Computed values

bare (111) face of Cu2O, surface Cu atom (bonded to 2 O, and to Cl of the adsorbate; level with the adsorbate-free surface's top heavy atom) beside reacted Si2Cl6 (split into Cl4Si2 (on Cu and O) and 2 × Cl (on Cu)), coverage = 0.81/nm2 / HSE06 ΔSCF on r2SCAN+rVV10 geometries (remark: its lab check passed, but had no case like this; another termination may be more stable; the surface is metastable, as it has a lower form; other products may be lower; less sure, as electrons probably drifted into a level that the hole pulls down; less sure for a transition metal in a compound) / core-level Cu 2p3/2 binding-energy shift (relative to the substrate's own line): -0.15 eV